Calculations on polar orthorhombic (Pca21) Hf0.5Zr0.5O2 with Mg on 3.12% of the cation sites and compensating vacancies on 1.56% of the O sites (clamped to the polar phase's (001) plane at -3% biaxial strain, in its own lowest orientation, one quasi-random Zr16Hf15MgO63 cell) with r2SCAN+rVV10 yield an average QTAIM atomic charge of Mg of 1.76 e, an average QTAIM atomic charge of Hf of 2.72 e, an average QTAIM atomic charge of Zr of 2.68 e and an average QTAIM atomic charge of O of -1.36 e.
With r2SCAN+rVV10, we obtain for vacancy-compensated Mg-doped ZrO<sub>2</sub> (monoclinic, P21/c) with 3.12% Mg on cation sites and 1.56% vacancies on O sites (-2% biaxial strain relative to the polar phase's (001) plane, lowest-energy orientation for this phase, one Zr<sub>31</sub>MgO<sub>63</sub> SQS cell) an average QTAIM atomic charge of Mg of 1.76 e, an average QTAIM atomic charge of Zr of 2.67 e and an average QTAIM atomic charge of O of -1.34 e.